{"formula": "the reaction Al(CH3CH(CH2)CH3)I* → Al(CH3CH(CH2)CH3)* + I* on Al-terminated Al3Ti(110)", "xc": "optB88-vdW//rev-vdW-DF2", "remark": "this method puts whole depositions too far uphill", "energy change of the surface reaction, each species adsorbed on its own [eV]": 0.14}